Calculated properties

With MACE-MPA-0 (machine-learned potential), we obtain for Ba1 O6 Sn1 Sr1 Zr1 (Pmm2) (2 + 2 superlattice) an average volume per atom of 14.7 Å³/atom.